Formula & Symmetry & Case & Theory & Result \\
\hline
TiS2 & P-3m1 & -1.5% biaxial strain in the (0001) plane & r²SCAN+rVV10 & density of states N(E) averaged over approximately E$_F$ ± 0.2 eV 0.083 states/eV per atom; E$_{strain}$ 5.250 meV atom⁻¹; mean in-plane stress σ$_∥$ (positive = tensile) -2.808 GPa \\
CaNSe3 & R-3 & - & vdW-DF-cx & density of states N(E) averaged over approximately E$_F$ ± 0.2 eV 0.157 states/eV per atom \\